Computed values

When the loss of one H atom from adsorbed SiH(CH₃)₃ to the Mo(110) surface, leaving Si(CH₃)₃* and H*, at a bromine precoverage of 5.3 atoms per nm² (simulation cell of 1.12 nm² in the surface plane) is calculated with harmonic transition-state theory on r2SCAN+rVV10//rev-vdW-DF2 (remark: the same calculation in rev-vdW-DF2 missed its lab check on clean surfaces' barriers; the layer rearranges into a higher form than its reference, and a lower one may exist; any barrier to entering the layer is left out; may be too fast, as any rise to the separated fragments isn't counted), the log10 of the reaction probability per collision from the gas (300 °C, if the layer doesn't block it) is -1.1. When the reaction Ru(hfac)2(CO)2* → Ru(hfac)2(CO)* + CO* on Ru(0001) precovered with 3.8 NH per nm² (1.59 nm² cell, hfac: hexafluoroacetylacetonate) is calculated with harmonic transition-state theory on rev-vdW-DF2 (remark: this method missed its lab check on clean surfaces' barriers; any barrier to entering the layer is left out; may be too fast, as any rise to the separated fragments isn't counted), the log10 of the reaction probability per collision from the gas (300 °C, if the layer doesn't block it) is 0.0. When the reaction HCHO* → CH2* + O* on Ir(111) precovered with 1.9 (EtCp) per nm² (1.61 nm² cell) is calculated with harmonic transition-state theory on r2SCAN+rVV10//rev-vdW-DF2 (remark: the same calculation in rev-vdW-DF2 missed its lab check on clean surfaces' barriers; any barrier to entering the layer is left out), the log10 of the reaction probability per collision from the gas (300 °C, if the layer doesn't block it) is -2.2. We ran harmonic transition-state theory on r2SCAN+rVV10//rev-vdW-DF2 on CH₃CH(CH₃)OH* → CH₃C(CH₃)OH* + H* on Rh(111) already carrying 3.0 × 10¹⁴ PF₃/cm² (simulation cell of 1.01 nm² in the surface plane) (remark: the same calculation in rev-vdW-DF2 missed its lab check on clean surfaces' barriers; any barrier to entering the layer is left out; the slab's lower magnetic state isn't used; may be too fast, as any rise to the separated fragments isn't counted) and found that its log10 of the reaction probability per collision from the gas (300 °C, if the layer doesn't block it) is -0.1.